First-principles data

methylated amorphous SiO2 as a model for SiOCH, with 2.8 Si–CH3 nm⁻² and 1.4 OH nm⁻², reaction O-H* + Ru(acac)2(CO)2 → O-Ru(acac)(CO)2* + Hacac (Ru(acac)2(CO)2 = bis(acetylacetonato)dicarbonylruthenium) at a full inhibitor layer of acetic acid (bound by AcOH + OH* → C2H3O2* + H2O; 0.7 per nm²), cell footprint 1.45 nm² by ωB97M-V//r²SCAN+rVV10 (remark: not checked against measurements; one patch of a glass that a learned potential made; the slab may have a lower form) => reaction energy to the adsorbed products, relative to the separated reactants 0.40 eV, E(separated products) − E(separated reactants) 1.44 eV
OH-terminated amorphous HfO2 (6.7 OH nm⁻²), reaction O-H* + Hf(OiPr)4 → O-Hf(OiPr)3* + iPrOH (Hf(OiPr)4 = tetraisopropoxohafnium) at a full inhibitor layer of aniline (bound by aniline + OH* → C6H6N* + H2O; 4.2 per nm²), cell footprint 1.19 nm² by rev-vdW-DF2//r²SCAN+rVV10 (remark: not checked against measurements; a surface atom is drawn up, over an unknown barrier; one patch of a glass that a learned potential made) => reaction energy to the adsorbed products, relative to the separated reactants 0.15 eV, E(separated products) − E(separated reactants) 0.67 eV